Calculated properties

Q: What does r2SCAN meta-GGA give for Cs7Au5O2 (Immm)?
A: The highest phonon frequency ω_max is 562 cm^-1, the mean vibrational frequency is 88 cm^-1, the Debye temperature ΘD based on the mean phonon frequency ⟨ω⟩ is 169 K, the largest frequency gap in the phonon band structure is 218 cm^-1, the zero-point energy correction is 16.4 meV/atom and the constant-volume specific heat capacity at 298 K is 0.173 J/(g K).

Q: What does r²SCAN + spin-orbit coupling give for Ta2PtSe7 (C2/m) (remark: The undoped crystal's own electrons and holes change the coefficient by 10 μV/K or more up to 10²⁰ per cm³ at 300 K, up to 10²¹ at 600 K and up to 10²¹ at 900 K, and the second set's often at heavier doping and lower temperature too. Those values, of which some even have their sign reversed, hang on the overlap, and on giving electrons and holes the same relaxation time. r2SCAN can close a real gap. HSE06 gives these bands no gap)?
A: The intrinsic σ/τ along the most conductive axis at 300 K is 35 ×10¹⁸ per Ω m s, the intrinsic σ/τ along the most conductive axis at 600 K is 35 ×10¹⁸ per Ω m s, the intrinsic σ/τ along the most conductive axis at 900 K is 38 ×10¹⁸ per Ω m s, the σ/τ (no doping, second principal direction, T = 300 K) is 14 ×10¹⁸ per Ω m s, the σ/τ (no doping, second principal direction, T = 600 K) is 12 ×10¹⁸ per Ω m s and the σ/τ (no doping, second principal direction, T = 900 K) is 12 ×10¹⁸ per Ω m s.